Computed values

At the r2SCAN meta-GGA level, TiVCr in Cmcm shows a states at the Fermi level per eV per atom of its element (Ti 3d) of 0.80, a states at the Fermi level per eV per atom of its element (V 3d) of 0.98 and a states at the Fermi level per eV per atom of its element (Cr 3d) of 0.93.

At the r2SCAN meta-GGA level, TiFe4Si2 in P42/mnm shows a states at the Fermi level per eV per atom of its element (Ti 3d) of 0.65, a states at the Fermi level per eV per atom of its element (Fe 3d) of 0.73 and a states at the Fermi level per eV per atom of its element (Si 3p) of 0.18.

At the r2SCAN meta-GGA level, ZrRh4Sn6 in I-42m shows a states at the Fermi level per eV per atom of its element (Zr 4d) of 0.88, a states at the Fermi level per eV per atom of its element (Rh 4d) of 0.44, a states at the Fermi level per eV per atom of its element (Sn 5s) of 0.032 and a states at the Fermi level per eV per atom of its element (Sn 5p) of 0.24.

According to r2SCAN meta-GGA, Rh3Sb2As2 in P21/c has a states at the Fermi level per eV per atom of its element (Rh 4d) of 0.60, a states at the Fermi level per eV per atom of its element (Sb 5s) of 0.084, a states at the Fermi level per eV per atom of its element (Sb 5p) of 0.38, a states at the Fermi level per eV per atom of its element (As 4s) of 0.055 and a states at the Fermi level per eV per atom of its element (As 4p) of 0.41.

According to r2SCAN meta-GGA, HfPt3Al in C2/m has a states at the Fermi level per eV per atom of its element (Hf 5d) of 0.40, a states at the Fermi level per eV per atom of its element (Pt 5d) of 0.17 and a states at the Fermi level per eV per atom of its element (Al 3p) of 0.22.

At the r²SCAN+rVV10 level, In4Sn3Bi2 in C2/m shows a states at the Fermi level per eV per atom of its element (In 5s) of 0.12, a states at the Fermi level per eV per atom of its element (In 5p) of 0.31, a states at the Fermi level per eV per atom of its element (Sn 5s) of 0.083, a states at the Fermi level per eV per atom of its element (Sn 5p) of 0.39, a states at the Fermi level per eV per atom of its element (Bi 6s) of 0.047 and a states at the Fermi level per eV per atom of its element (Bi 6p) of 0.50.

At the r2SCAN meta-GGA level, Zr2CoCu in P21/m shows a states at the Fermi level per eV per atom of its element (Zr 4d) of 0.79, a states at the Fermi level per eV per atom of its element (Co 3d) of 0.38 and a states at the Fermi level per eV per atom of its element (Cu 3d) of 0.11.

According to r2SCAN meta-GGA, Pd2MnSi in Cmcm has a states at the Fermi level per eV per atom of its element (Pd 4d) of 0.13, a states at the Fermi level per eV per atom of its element (Mn 3d) of 0.21 and a states at the Fermi level per eV per atom of its element (Si 3p) of 0.30.

At the r2SCAN meta-GGA level, ScHfSi4 in Amm2 shows a states at the Fermi level per eV per atom of its element (Sc 3d) of 0.40, a states at the Fermi level per eV per atom of its element (Hf 5d) of 0.36 and a states at the Fermi level per eV per atom of its element (Si 3p) of 0.14.

At the r2SCAN meta-GGA level, Y2Mg3Ag2 in C2/m shows a states at the Fermi level per eV per atom of its element (Y 4d) of 1.36 and a states at the Fermi level per eV per atom of its element (Ag 4d) of 0.050.

According to r2SCAN meta-GGA, SrTiRh in P4/nmm has a states at the Fermi level per eV per atom of its element (Sr 4d) of 0.63, a states at the Fermi level per eV per atom of its element (Ti 3d) of 1.59 and a states at the Fermi level per eV per atom of its element (Rh 4d) of 0.26.

According to r2SCAN meta-GGA, La5Pt6 in Cmmm has a states at the Fermi level per eV per atom of its element (La 5d) of 0.79, a states at the Fermi level per eV per atom of its element (La 4f) of 0.077 and a states at the Fermi level per eV per atom of its element (Pt 5d) of 0.18.

According to r2SCAN meta-GGA, Nb2WMo6 in C2/m has a states at the Fermi level per eV per atom of its element (Nb 4d) of 0.43, a states at the Fermi level per eV per atom of its element (W 5d) of 0.32 and a states at the Fermi level per eV per atom of its element (Mo 4d) of 0.40.

According to r2SCAN meta-GGA, Hf4N3S in P63/mmc has a states at the Fermi level per eV per atom of its element (Hf 5d) of 0.55, a states at the Fermi level per eV per atom of its element (N 2p) of 0.11 and a states at the Fermi level per eV per atom of its element (S 3p) of 0.080.

According to r2SCAN meta-GGA, MgNbFe4 in F-43m has a states at the Fermi level per eV per atom of its element (Nb 4d) of 0.37 and a states at the Fermi level per eV per atom of its element (Fe 3d) of 0.27.

At the r2SCAN meta-GGA level, Pd5Te7 in C2/m shows a states at the Fermi level per eV per atom of its element (Pd 4d) of 0.33, a states at the Fermi level per eV per atom of its element (Te 5s) of 0.036 and a states at the Fermi level per eV per atom of its element (Te 5p) of 0.55.

According to r2SCAN meta-GGA, Sr2Pd2Pt2P3 in I-4m2 has a states at the Fermi level per eV per atom of its element (Sr 4d) of 0.19, a states at the Fermi level per eV per atom of its element (Pd 4d) of 0.31, a states at the Fermi level per eV per atom of its element (Pt 5d) of 0.31 and a states at the Fermi level per eV per atom of its element (P 3p) of 0.36.

At the r2SCAN meta-GGA level, La2Pd2GeSb in P-6m2 shows a states at the Fermi level per eV per atom of its element (La 5d) of 0.43, a states at the Fermi level per eV per atom of its element (La 4f) of 0.063, a states at the Fermi level per eV per atom of its element (Pd 4d) of 0.28, a states at the Fermi level per eV per atom of its element (Ge 4s) of 0.009, a states at the Fermi level per eV per atom of its element (Ge 4p) of 0.87 and a states at the Fermi level per eV per atom of its element (Sb 5s) of 0.011.

At the r2SCAN meta-GGA level, LuMgAu2 in Fm-3m shows a states at the Fermi level per eV per atom of its element (Lu 5d) of 0.84, a states at the Fermi level per eV per atom of its element (Lu 4f) of 0.001 and a states at the Fermi level per eV per atom of its element (Au 5d) of 0.071.

According to r2SCAN meta-GGA, Hf12TiAl3 in P4/mmm has a states at the Fermi level per eV per atom of its element (Hf 5d) of 0.92, a states at the Fermi level per eV per atom of its element (Ti 3d) of 1.37 and a states at the Fermi level per eV per atom of its element (Al 3p) of 0.30.

According to r2SCAN meta-GGA, MgAu3Ge in P-1 has a states at the Fermi level per eV per atom of its element (Au 5d) of 0.062, a states at the Fermi level per eV per atom of its element (Ge 4s) of 0.045 and a states at the Fermi level per eV per atom of its element (Ge 4p) of 0.36.

According to r2SCAN meta-GGA, ordered Hf2Se2.5S0.5 in C2/m has a states at the Fermi level per eV per atom of its element (Hf 5d) of 0.38, a states at the Fermi level per eV per atom of its element (Se 4p) of 0.081 and a states at the Fermi level per eV per atom of its element (S 3p) of 0.017.

According to r2SCAN meta-GGA, SrLa3In4 in P4/mmm has a states at the Fermi level per eV per atom of its element (Sr 4d) of 0.42, a states at the Fermi level per eV per atom of its element (La 5d) of 0.93, a states at the Fermi level per eV per atom of its element (La 4f) of 0.072, a states at the Fermi level per eV per atom of its element (In 5s) of 0.021 and a states at the Fermi level per eV per atom of its element (In 5p) of 0.34.

At the r2SCAN meta-GGA level, BaPdAuAl2 in P4/nmm shows a states at the Fermi level per eV per atom of its element (Ba 5d) of 0.51, a states at the Fermi level per eV per atom of its element (Pd 4d) of 0.18, a states at the Fermi level per eV per atom of its element (Au 5d) of 0.081 and a states at the Fermi level per eV per atom of its element (Al 3p) of 0.54.

At the r2SCAN meta-GGA level, ordered Zr0.5Ti0.5N in I41/amd shows a states at the Fermi level per eV per atom of its element (Zr 4d) of 0.41, a states at the Fermi level per eV per atom of its element (Ti 3d) of 0.95 and a states at the Fermi level per eV per atom of its element (N 2p) of 0.11.

According to r2SCAN meta-GGA, Sc4W2Ga3C3 in C2/c has a states at the Fermi level per eV per atom of its element (Sc 3d) of 0.43, a states at the Fermi level per eV per atom of its element (W 5d) of 0.65, a states at the Fermi level per eV per atom of its element (Ga 4s) of 0.030, a states at the Fermi level per eV per atom of its element (Ga 4p) of 0.23 and a states at the Fermi level per eV per atom of its element (C 2p) of 0.12.

At the r2SCAN meta-GGA level, La4InSnN in Cmcm shows a states at the Fermi level per eV per atom of its element (La 5d) of 0.53, a states at the Fermi level per eV per atom of its element (La 4f) of 0.064, a states at the Fermi level per eV per atom of its element (In 5s) of 0.018, a states at the Fermi level per eV per atom of its element (In 5p) of 0.60, a states at the Fermi level per eV per atom of its element (Sn 5s) of 0.008 and a states at the Fermi level per eV per atom of its element (Sn 5p) of 0.098.

At the r²SCAN+U level, Pb2ZnCoO6 in R3 shows a states at the Fermi level per eV per atom of its element (Pb 6s) of 0.001, a states at the Fermi level per eV per atom of its element (Pb 6p) of 0.001, a states at the Fermi level per eV per atom of its element (Zn 3d) of 0.008, a states at the Fermi level per eV per atom of its element (Co 3d) of 0.16 and a states at the Fermi level per eV per atom of its element (O 2p) of 0.024.

At the r2SCAN meta-GGA level, TaMnIr2 in I4/mmm shows a states at the Fermi level per eV per atom of its element (Ta 5d) of 0.32, a states at the Fermi level per eV per atom of its element (Mn 3d) of 0.23 and a states at the Fermi level per eV per atom of its element (Ir 5d) of 0.17.

According to r2SCAN meta-GGA, ZrMnSb2 in C2/m has a states at the Fermi level per eV per atom of its element (Zr 4d) of 0.55, a states at the Fermi level per eV per atom of its element (Mn 3d) of 0.31, a states at the Fermi level per eV per atom of its element (Sb 5s) of 0.017 and a states at the Fermi level per eV per atom of its element (Sb 5p) of 0.27.

At the r2SCAN meta-GGA level, CrNi6Au in P4/mmm shows a states at the Fermi level per eV per atom of its element (Cr 3d) of 1.33, a states at the Fermi level per eV per atom of its element (Ni 3d) of 0.86 and a states at the Fermi level per eV per atom of its element (Au 5d) of 0.19.

At the r2SCAN meta-GGA level, Y3Ir2PdIn2Sn in Amm2 shows a states at the Fermi level per eV per atom of its element (Sn 5p) of 0.61.